DFT (LDA) run on IrPS (Pmn21) finished: formation enthalpy = -0.9 eV/atom
DFT-r2SCAN run on LiBiGe2O6 (#123), P = 6 GPa finished: min. optical phonon freq. at Γ (imag. as negative) = -218.0 1/cm